Q: What does HSE06+D3(BJ) give for Nb3TeBr7 [P3m1] (keeping the Nb3TeI7 lattice)?
A: The calculated energy gap is 1.54 eV.